Simulation summary

[LDA] YTaBi₂O₈ in Immm (remark: doubtful: it includes the strain energy of another functional's geometry): relative energy vs. Cmmm ordering = 0.526 meV per atom
[r²SCAN] Y₄AsP₂Sb in P2/m: relative energy vs. Cmmm ordering = -21.17 meV per atom
[HSE06] Na₂PbI₄ in Imma, Imma ordering, 62% unlike pairs: relative energy vs. Cmmm ordering = 54.00 meV per atom
[HSE12] Li₂MgI₄ in Imma (remark: doubtful: it includes the strain energy of another functional's geometry): relative energy vs. Cmmm ordering = 57.59 meV per atom
[GGA-PBEsol] Pb₂CdSnTe₄ in Imma, Imma ordering, 46% unlike pairs: relative energy vs. Cmmm ordering = -13.75 meV per atom
[HSE06] MgCd₃O₄ in Cmmm, ordered variant in P2/m: relative energy vs. Cmmm ordering = 0.000 meV per atom
[HISS] Sr₂Ni₄Mg₃Zn₃ in P6/mmm (remark: doubtful: it includes the strain energy of another functional's geometry): relative energy vs. Cmmm ordering = 10.29 meV per atom
[PET-OMat-S (machine-learned potential)] MnFeCo6 in I4/mmm: relative energy vs. Cmmm ordering = -1.877 meV per atom
[GGA-PBEsol] Ga₂SbAs in Pmn2₁ (remark: doubtful: a label or description may not fit the structure that was computed): relative energy vs. Cmmm ordering = 10.69 meV per atom
[GFN1-xTB (tight binding)] Zr₃TiSe₈ in Imm2: relative energy vs. Cmmm ordering = -3.711 meV per atom
[SevenNet-0 (machine-learned potential)] HfTi₂Zn₂Al₂ in Cm, Cm ordering, 50% unlike pairs: relative energy vs. Cmmm ordering = -0.112 meV per atom
[HSE06] CsRbF₄ in C2/m (remark: doubtful: it includes the strain energy of another functional's geometry): relative energy vs. Cmmm ordering = -51.85 meV per atom
[GGA-PBEsol] WAlO₄ in Imm2: relative energy vs. Cmmm ordering = 58.60 meV per atom
[GGA-PBEsol] BaCa3S4 in Cmmm, P-1 order: relative energy vs. Cmmm ordering = 0.001 meV per atom
[OFR2] Y₄IrTe₃ in Cmmm, ordered variant in P2/m (remark: doubtful: it includes the strain energy of another functional's geometry): relative energy vs. Cmmm ordering = -0.022 meV per atom
[r²SCAN] CaSnBi₂O₈ in Imm2: relative energy vs. Cmmm ordering = 43.06 meV per atom
[SevenNet-0 (machine-learned potential)] GaTaO₄ in P-42₁m: relative energy vs. Cmmm ordering = 2.589 meV per atom
[AM05] Ba₃CaTe₂Se₂ in Imm2 (remark: doubtful: it includes the strain energy of another functional's geometry): relative energy vs. Cmmm ordering = -25.71 meV per atom
[PET-OMat-S (machine-learned potential)] Ta₃Nb₃W₄Mo₄ in Amm2, Amm2 ordering, 50% unlike pairs: relative energy vs. Cmmm ordering = 0.568 meV per atom